Computed values

rock-salt CaS (Fm-3m) by PBEsol+D3 → electron effective mass 0.38 m_0
fluorite-type strontium fluoride, at p = 15 GPa by DFT-PBEsol → electron effective mass 0.51 m_0
Ga3AlP4 (R3m), on the lattice of Ga3AlAs4 by DFT (LDA) → electron effective mass 0.08 m_0
aluminum arsenide (AlAs), at p = 2 GPa by DFT (LDA) → electron effective mass 0.31 m_0; vs experiment: AlAs (zincblende, F-43m) at ambient pressure: electron mass = 0.35 m_e (X minimum)
cubic BAs (F-43m) by GLLB-SC → electron effective mass 0.29 m_0
In3AlN4 (R-3m) by LAK → electron effective mass 0.14 m_0
ordered Ge0.25Si0.75 (P3m1, No. 156), ε_biax = +1.6% in the (0001) plane, all other strains zero by DFT-r2SCAN → electron effective mass 0.28 m_0
rock salt strontium sulfide (Fm-3m, No. 225) by PBE+D3(BJ) → electron effective mass 0.42 m_0
ordered CuI0.75Br0.25 (P-43m, No. 215) by GFN1-xTB (tight binding) → electron effective mass 0.20 m_0
TiOS (P213), on the lattice of ZrOS by mBJ → electron effective mass 2.46 m_0
SnSiO4 (I-4), on the lattice of GeSiO4 by DFT-PBE → electron effective mass 0.56 m_0
wurtzite cadmium selenide (P63mc, No. 186), ε_biax = -2% in the (0001) plane by DFT-PBEsol → electron effective mass 0.05 m_0; vs experiment: unstrained CdSe (wurtzite, P63mc): electron mass = 0.13 m_e (300 K)